Formula  System  Functional  Remark  Equilibrium charge state for any Fermi level position in the Si gap [e]
a Si dangling bond (backed by two O and one Si) with Al in place of the Si near the interface of SiO2 on Si(110)  1.4 Å into the amorphous SiO2 from interface 1  HSE06  one site in one model; shallow levels aren't counted  0.00
O vacancy with added 2 H near the interface of Al-doped HfO2/SiO2 on Si(001)  0.5 Å into the amorphous SiO2 from interface 2, the first interface of SiO2 with HfO2  HSE06  one site in one model; shallow levels aren't counted  0.00